First-principles data

[PBEsol ΔSCF on r2SCAN+rVV10 geometries] 0.25 ML O(hcp)/Ru(0001)-(2×2), surface Ru atom (bonded to O and 9 Ru, and to C of the adsorbate; 1.0 Å below the adsorbate-free surface's top heavy atom; one of 2 alike) beside reacted AlMe3 (split into C2H6Al (on O and Ru) and CH3 (on Ru)), coverage 0.99 per nm² (remark: its lab check passed, but had no case like this; other products may be lower): ruthenium 3d5/2 electron binding energy below the Fermi level after calibration against a single experimental peak = 280.10 eV, Ru 3d5/2 CLS relative to the substrate component = 0.10 eV